Calculated properties

[r2SCAN] AgNb in Pmma: formation energy = 0.29 eV atom⁻¹
[SevenNet-0+D3(BJ) (machine-learned potential)] O₆Pb₂SnTi in P2₁/c: formation energy = -1.97 eV atom⁻¹
[PBEsol] Be2TeS in P-4m2 (remark: doubtful: it includes the strain energy of another functional's geometry): formation energy = -0.64 eV atom⁻¹
[SevenNet-l3i5 (machine-learned potential)] tetragonal YNbO4 in I41/a: formation energy = -3.09 eV atom⁻¹
[optB88-vdW] BrMn₂P in P3m1: formation energy = -0.26 eV atom⁻¹
[PET-OMAD-S (machine-learned potential)] ordered PbS₀.₇₅Se₀.₂₅ in R-3m: formation energy = -0.54 eV atom⁻¹
[PBEsol] Rh3Se8 in R-3: formation energy = -0.44 eV atom⁻¹
[PBE+D3(BJ)] 1T-niobium ditelluride in P-3m1: formation energy = -0.42 eV atom⁻¹
[PBE] Mn3SnC in R-3m: formation energy = -0.08 eV atom⁻¹
[SevenNet-l3i5 (machine-learned potential)] HfGe3O8 in Immm: formation energy = -2.03 eV atom⁻¹
[MACE-MPA-0 (machine-learned potential)] titanium orthosilicate in F-43m: formation energy = -3.04 eV atom⁻¹
[MACE-MPA-0 (machine-learned potential)] dibarium nitride in R-3m (remark: doubtful: it includes the strain energy of another functional's geometry): formation energy = -0.43 eV atom⁻¹
[vdW-DF-C09] Al₃Ca₃LaO₁₂Ta in Amm2: formation energy = -3.41 eV atom⁻¹
[PBEsol] calcium sulfate in Pmn2₁: formation energy = -2.28 eV atom⁻¹; vs measured: CaSO4 (insoluble anhydrite, Cmcm): formation enthalpy -1434.1 kJ/mol (298.15 K)
[r2SCAN] rock-salt scandium nitride in Fm-3m: formation energy = -2.20 eV atom⁻¹; vs measured: formation enthalpy -285 kJ/mol (298 K)
[PBEsol] HfNb₂O₉Pb₃ in Cmmm: formation energy = -2.21 eV atom⁻¹
[PBE] C₂HfSi in R3m: formation energy = -0.04 eV atom⁻¹
[RPBE+D3] ordered Cd₀.₅Zn₀.₅SnO₃ in R3: formation energy = -1.49 eV atom⁻¹
[PBE] Pb₂S₄SeZn₃ in R3m (remark: doubtful: it includes the strain energy of another functional's geometry): formation energy = -0.55 eV atom⁻¹
[PBEsol] Co₂FeNi₂Pt₃ in P4mm: formation energy = -0.04 eV atom⁻¹
[LAK] Ba₂O₆SnTi in P4/mmm (remark: doubtful: it includes the strain energy of another functional's geometry): formation energy = -2.97 eV atom⁻¹
[PW91] BBaF₁₀P in P-62m (remark: doubtful: it includes the strain energy of another functional's geometry): formation energy = -3.07 eV atom⁻¹
[r2SCAN] GePb2 in P-3m1 (remark: doubtful: it includes the strain energy of another functional's geometry): formation energy = 0.24 eV atom⁻¹
[PBE+D3(BJ)] NbS₂Se₂W in P3m1: formation energy = -0.86 eV atom⁻¹